Within r2SCAN+rVV10, GaN (wurtzite), Ca content 25% and Si content 25% of cation sites (stress-free, one quasi-random Ga24Ca12Si12N48 cell) is found to have a (Z*$_{11}$ + Z*$_{22}$)/2 of Ga, mean, with axis 3 along c of 2.69 e, a mean Z*$_{33}$ of Ga (3 ∥ c) of 2.78 e, a (Z*$_{11}$ + Z*$_{22}$)/2 of Ca, mean, with axis 3 along c of 2.21 e, a mean Z*$_{33}$ of Ca (3 ∥ c) of 2.28 e, a (Z*$_{11}$ + Z*$_{22}$)/2 of Si, mean, with axis 3 along c of 3.18 e and a mean Z*$_{33}$ of Si (3 ∥ c) of 3.17 e.

Within r2SCAN+rVV10, GaN (wurtzite), Ca content 16.7% and Ta content 8.33% of cation sites (stress-free, one quasi-random Ga36Ca8Ta4N48 cell) is found to have a (Z*$_{11}$ + Z*$_{22}$)/2 of Ga, mean, with axis 3 along c of 2.72 e, a mean Z*$_{33}$ of Ga (3 ∥ c) of 2.80 e, a (Z*$_{11}$ + Z*$_{22}$)/2 of Ca, mean, with axis 3 along c of 2.17 e, a mean Z*$_{33}$ of Ca (3 ∥ c) of 2.31 e, a (Z*$_{11}$ + Z*$_{22}$)/2 of Ta, mean, with axis 3 along c of 3.68 e and a mean Z*$_{33}$ of Ta (3 ∥ c) of 4.01 e.